Computed values

formula & system & functional & remark & result \\
\hline
vacuum-separated Hf0.5Zr0.5O2 (010) slab containing 6 cation planes and constructed from the non-centrosymmetric orthorhombic structure (space group Pca2_1) & P ∥ c, alternating Hf/Zr planes, 4 H2O(ads)/27 Å² on each face & LDA on r2SCAN+rVV10 geometries & not checked against measurements & relative energy (references: bulk monoclinic P21/c and free H2O, 0 K) -447.3 meV per cation; energy of the uncleaved crystal above the bulk monoclinic phase (space group P21/c) 43.3 meV per cation \\
[LaF4(OH)]²⁻(aq) & trigonal-bipyramidal geometry, singlet state & ωB97M-V/SMD//B3LYP-D4 with no outer waters & - & IAO charge on La 1.68 e; mean IAO charge of the coordinated fluorine atoms -0.74 e; net IAO charge on coordinated hydroxide -0.71 e; IAO partial charge of the most positively charged hydrogen atom 0.355 e \\